DFT results

compound & space group & method & remark & ε(0) & expt. \\
\hline
Ag$_3$VTe$_4$ & P-43m & r2SCAN and r2SCAN+rVV10 & - & 9.3 & - \\
SiSeS & Ima2 & r2SCAN and r2SCAN+rVV10 & - & 5.5 & - \\
VIrGe & F-43m & DFT-r2SCAN & - & 38.9 & - \\
Ba$_2$VO$_4$ & P2$_1$/c & r2SCAN+U and HSE06 & - & 17.7 & - \\
pyrite-type MgTe$_2$ & - & r2SCAN and r2SCAN+rVV10 & - & 12.5 & - \\
Cs2KMn3F12 & C2/c & r2SCAN+U and HSE06 & - & 6.9 & - \\
MnTiO$_3$-I & - & PBEsol+U & - & 23.2 & static permittivity = 20.4 (ceramic, microwave frequency) \\
Gd$_3$ONSe$_2$ & C2/m & r2SCAN and HSE06 & - & 15.9 & - \\
Mn$_3$O$_2$(BO$_3$) & Pbam & r2SCAN+U and HSE06 & - & 12.7 & - \\
CaRuO$_4$ & P-1 & r2SCAN and HSE06 & - & 13.8 & - \\
RbVOF3 & Pbam & r2SCAN+U and HSE06 & - & 6.5 & - \\
Y3VO5(OH)3 & P21/m & r2SCAN+U and HSE06 & - & 12.3 & - \\
La$_2$FeCrO$_6$ & P2$_1$/c & r2SCAN+U and HSE06 & - & 26.8 & - \\
chalcopyrite ZnSiN$_2$ & - & DFT-r2SCAN & - & 9.2 & - \\
Ba$_5$As$_4$ & Cmce & r2SCAN and r2SCAN+rVV10 & - & 20.8 & - \\
3R-WSe2 & R3m & r2SCAN and r2SCAN+rVV10 & - & 11.8 & WSe2 (P63/mmc): static permittivity = 9 (along c) \\
KNdTe$_4$ & P4/nbm & r2SCAN and r2SCAN+rVV10 & - & 11.9 & - \\
AlPO4 & I-4 & DFT-r2SCAN & - & 3.7 & AlPO4 (phase not stated): static permittivity = 3 (microwave dielectric ceramic) \\
BaTiTeO$_6$ & P312 & DFT-r2SCAN & - & 12.8 & - \\
PtSnF$_6$ & C2/m & r2SCAN and r2SCAN+rVV10 & - & 5.2 & - \\
BaCo(SeO$_4$)$_2$ & R-3 & r2SCAN+U and HSE06 & - & 8.4 & - \\
ZnCo$_2$Se$_4$ & Fd-3m & DFT-r2SCAN & - & 15.5 & - \\
Ca6Te5 & C2/m & r2SCAN and r2SCAN+rVV10 & - & 14.1 & - \\
Sr$_5$(BO$_3$)$_3$Cl & C222$_1$ & DFT-r2SCAN & - & 9.6 & - \\
spinel Ho$_2$MgSe$_4$ & - & r2SCAN and r2SCAN+rVV10 & - & 12.5 & - \\
PbZnF$_6$ & R-3 & DFT-r2SCAN & - & 7.3 & - \\
SrGe$_2$B$_2$O$_8$ & Pnma & DFT-r2SCAN & - & 7.5 & - \\
LaRuF$_6$ & Fm-3m & r2SCAN and HSE06 & has imaginary modes & 5.1 & - \\
BaThBr6 & Pmma & r2SCAN and r2SCAN+rVV10 & - & 10.5 & - \\
Ca2Ta2O7 & Fd-3m & DFT-r2SCAN & - & 61.6 & Ca2Ta2O7 (monoclinic weberite polytype): static permittivity = 22.6 (ceramic, microwave frequency, corrected for porosity) \\
RuSbAs & Pmn2$_1$ & DFT-r2SCAN & - & 33.6 & - \\
BaCu$_2$(PO$_4$)$_2$ & P-1 & r2SCAN and HSE06 & - & 7.9 & - \\